According to ωB97X-D3(BJ), gaseous N(OH)⁺ (doublet, cation of: hydroxonitrogen) has a Hirshfeld charge q(N) of 0.41 e, a hydroxo ligand Hirshfeld charge q(OH) of 0.59 e, a net Hirshfeld spin population at the N site of 0.79 and a Hirshfeld spin on the coordinated OH group of 0.21.